Computed values

When VNbCB (P3m1) is calculated with GGA-PBEsol, the formation energy from the elements is -0.6 eV per atom. When KAlSi (F-43m) is calculated with r²SCAN (remark: doubtful: it includes the strain energy of another functional's geometry), the formation energy from the elements is 0.3 eV per atom. When ZnSe (zinc(II) selenide) (P6_3/mmc) is calculated with PET-OMAD-S (machine-learned potential), the formation energy from the elements is -0.4 eV per atom. As measured, ZnSe (F-43m) has a formation enthalpy of -163 kJ/mol (298 K). When ScAuSn (P6_3/mmc) is calculated with MACE-MPA-0 (machine-learned potential), the formation energy from the elements is -0.6 eV per atom. We ran GGA-PBEsol on GaAl2NP2 (P3m1) and found that its formation energy from the elements is -0.5 eV per atom. When TaW3 (Cmmm) is calculated with GGA-PBEsol, the formation energy from the elements is -0.1 eV per atom. When ordered Mg0.5Zn0.5O (P6_3mc) is calculated with GGA-PBEsol, the formation energy from the elements is -2.1 eV per atom. We ran MACE-MPA-0 (machine-learned potential) on LiPd7 (Fm-3m) and found that its formation energy from the elements is -0.2 eV per atom.